Computed values

[HSEsol] Ta3Mo4Cr in P4/mmm, (110) surface, 6.7 Å film: theoretical band gap = 0.00 eV
[HSE06] VNi₂Ga in No. 225, (110) surface plane, 6.1 Å film: theoretical band gap = 0.00 eV
[HSE06] ScPtAgZn in No. 216, (110) surface plane, 6.8 Å film: theoretical band gap = 0.00 eV
[HSE06] Sc₂ZrN₃, slab model of the (001) surface, about 10 Å thick ({110} on the underlying cubic axes), with In for the outermost Sc: theoretical band gap = 0.00 eV
[HSE06] SrRuGa, slab model of the (101) surface, about 8 Å thick (on the ordered crystal's own axes), with Sn for the outermost Ga: theoretical band gap = 0.00 eV
[r²SCAN] Sc₂Co₃Cu₃Au in No. 8: theoretical band gap = 0.00 eV
[HSE06] RbCaCl₃ (rubidium calcium chloride) in No. 161, (112̄0) surface plane, 11.3 Å film: theoretical band gap = 6.10 eV
[SCAN] PbSiGe₂ in No. 38: theoretical band gap = 0.00 eV